[PBE0-D3(BJ)//ωB97X-D3(BJ)] gas-phase dissociative electron attachment e⁻ + MoCl4(NEtMe) → MoCl4⁻ + NEtMe (remark: not checked against measurements): thermochemical threshold energy at 0 K = -0.94 eV
[PBE0-D3(BJ)//ωB97X-D3(BJ)] I⁻ formation from gaseous InH2I by electron-induced ion-pair dissociation, leaving InH2⁺ (remark: not checked against measurements): thermochemical threshold energy at 0 K = 6.80 eV